Calculations on MoS2Te2Ti [P-6m2] with DFT (LDA) yield a volume of 20.7 Å³/atom.
Calculations on Ta2NbSbO10 [Pm] (+2% uniaxial strain along [100]) with DFT (r2SCAN) yield a calculated band gap of 1.47 eV.
With rev-vdW-DF2, we obtain for Sc2Ge2Te5 [P-3m1] (+1% uniaxial strain along [1-100], other dimensions held) an energy relative to the unstrained cell of 0.627 meV/atom and a uniaxial stress, positive in tension of 0.754 GPa.
With DFT (LDA), we obtain for cristobalite-type GeO2 [P41212] (under biaxial strain of -1.2% in the (001) plane) a lowest optical phonon at the zone centre (negative if imaginary) of 75.15 cm⁻¹.
Calculations on SrHfO3 [Pm-3m] (at 20 GPa) with DFT (PBEsol) yield a lattice constant a of 3.971 Å, a density of 8.329 g/cm³, a mean distance to the nearest neighbour of 2.150 Å and a mean distance from the Hf site to its 6 nearest neighbours of 1.986 Å. As measured, SrHfO3 (E2_1 (perovskite type), Pm-3m) at ambient pressure has a = 4.08 Å. As measured, SrHfO3 (orthorhombic perovskite, Pnma) at ambient pressure has a density of 7.6 g/cm³.
Calculations on Pd2GeIn [C222] (at 2.5 GPa) with DFT (r2SCAN) yield a volume of 17.0 Å³/atom.
With DFT (PBEsol), we obtain for Cl3Li2 [R-3c] (remark: doubtful: it includes the strain energy of another functional's geometry) a formation energy of -1.29 eV/atom.
Calculations on Cd2SeTe [R3m] with HSE06+D4+SOC yield a calculated band gap of 0.74 eV.
Calculations on Ga2S3 [Imm2] with PBEsol+D3(BJ)+SOC yield a calculated smallest direct gap of 1.638 eV. As measured, Ga2S3 (Cc) has a band gap of 2.8 eV.
With PBE+D3(BJ), we obtain for Bi4Sb2Te9 [C2/m] (under biaxial strain of +4.5% in the (001) plane) a volume of 34.2 Å³/atom.
With DFT (r2SCAN), we obtain for MoNb2Ru9 [P4/mmm] (under 2 GPa pressure) a density of states within about 0.4 eV of the Fermi level of 0.983 states/eV per atom.
With DFT (LDA), we obtain for CoH3Pb [Cmcm] (under 4 GPa pressure) a volume of 9.6 Å³/atom.
Calculations on NNb [Fm-3m] with SCAN yield a density of states within about 0.2 eV of the Fermi level of 0.496 states/eV per atom.
Calculations on TiMoC2 [P4/mmm] with DFT (r2SCAN) yield a bulk modulus of 311 GPa.
With DFT (PBE), we obtain for GaInP2 [P3m1] ([1-100] axis strained uniaxially by -2%) an energy relative to the unstrained cell of 3.033 meV/atom and a uniaxial stress, positive in tension of -2.006 GPa.
With DFT (PBE), we obtain for CdSeSnTe [P4/mmm] a calculated band gap of 0.00 eV.
With PW91, we obtain for Cd4Sc [I4/m] (remark: doubtful: it includes the strain energy of another functional's geometry) a formation energy of -0.10 eV/atom.
Calculations on tungstenite (S2W) [P63/mmc] with r²SCAN+rVV10 yield a bulk modulus of 61 GPa. Measurements on it find a bulk modulus of 61 GPa.
Calculations on InGa3N4 [Pm] (+1% uniaxial strain along [010]) with DFT (PBE) yield a mean electron effective mass of 0.10 m_e.
With PET-OMat-S (machine-learned potential), we obtain for CSn [P63mc] ([1-100] axis strained uniaxially by -1.5%) a volume of 16.2 Å³/atom.
Calculations on GaO8P2Sc [P-4] with DFT (PBEsol) yield a lattice constant a of 5.142 Å, a lattice constant c of 7.714 Å, a density of 2.480 g/cm³ and a mean distance to the nearest neighbour of 1.601 Å.
Calculations on Fe3CoMn3 [Cm] with DFT (PBEsol) (remark: doubtful) yield a density of states within about 0.2 eV of the Fermi level of 1.543 states/eV per atom.
Calculations on nickeline (AsNi) [P63/mmc] (under 10 GPa pressure) with PET-MAD-S 1.6 (machine-learned potential) yield a lowest optical phonon at the zone centre (negative if imaginary) of 141.3 cm⁻¹.
Calculations on a nanosheet of ReSSe3W (isotropic in-plane strain of -1.5%) with DFT (r2SCAN) (remark: doubtful) yield a work function of 4.14 eV.
With DFT (PBEsol), we obtain for a nanosheet of BiGa2SbSe3Te3 (remark: doubtful) an electron affinity of 4.65 eV.
With DFT (PBE), we obtain for TaW2 [Fmmm] ([010] axis strained uniaxially by +1.5%) a volume of 16.8 Å³/atom.
Calculations on CuAlTi2O6 [P4/mmm] with SevenNet-0 (machine-learned potential) yield a lowest optical phonon at the zone centre (negative if imaginary) of -319.2 cm⁻¹.
With PET-OMat-S (machine-learned potential), we obtain for Al3Ga2InP6 [Pm] a volume of 21.7 Å³/atom.
Calculations on HfZr [P-3m1] with DFT (PBE) yield a volume of 23.1 Å³/atom.
With DFT (PBEsol), we obtain for hcp Ag [P63/mmc] (remark: without LO-TO splitting) a highest zone-center phonon frequency of 178 cm-1.
Calculations on Ba2Se6SnZr [P4/mmm] with DFT (r2SCAN) yield a calculated band gap of 0.00 eV.
Calculations on Fe6Ge6Zr [P6/mmm] (under biaxial strain of -1.2% in the (11-20) plane) with MACE-MPA-0 (machine-learned potential) yield an energy relative to the unstrained cell of 3.705 meV/atom and a mean in-plane stress, positive in tension of -3.652 GPa.